GLLB-SC predicts that Cd4S3Se [P3m1] (-1.5% biaxial strain in the (0001) plane, other dimensions held) has a calculated lowest direct bandgap of 1.754 eV.